Calculated properties

Q: What does SevenNet-l3i5 (machine-learned potential) give for BaPbSn2O6 (space group P4/mmm) (-1% uniaxial strain along [100])?
A: The V/N is 14.3 A^3/atom.